DFT results

ferroelectric orthorhombic HfO2, C-on-O substitution neighboring a C-on-O substitution, charge -1, spin 1/2, on the O site with 4 Hf at a mean 2.18 Å and the O site with 4 Hf at a mean 2.18 Å, about C1 symmetry, nucleus: Hf with 6 O at 2.05 to 2.42 Å and 1 C at 2.52 Å, 2.52 Å from the atom with the most spin | HSE06 (remark: hardly checked against measurements for such a metal; the electron may be partly the host's own; the orbital term is left out, and may be large; the isotropic part lacks core polarization) | A_iso(¹⁷⁷Hf) 51.2 MHz | dipolar ¹⁷⁷Hf hyperfine coupling constant T (A∥ = a_iso + 2T) 6.31 MHz